Simulation summary

Within DFT (r2SCAN), Y3As2Se in Immm is found to have an abs. cross section per particle volume (small sphere in water, 400–700 nm) of 8.3 μm²/μm³ and an abs. cross section per particle volume (small sphere in water, 700–1350 nm) of 18 μm²/μm³.